Calculated properties

formula, system, theory, remark, result
gaseous Cr(CO)4(NMe3), name: tetracarbonyl(trimethylamine)chromium, r²SCAN-D4//ωB97X-D3(BJ), not checked against measurements, vertical EA 1.01 eV; adiabatic electron affinity E_ea 1.42 eV; VDE (anion) 1.73 eV
gaseous CoCp(NCMe), name: (acetonitrile)(cyclopentadienyl)cobalt, ωB97M-V//ωB97X-D3(BJ), not checked against measurements; a ground state's spin is unsure; spin-contaminated, vertical EA 0.11 eV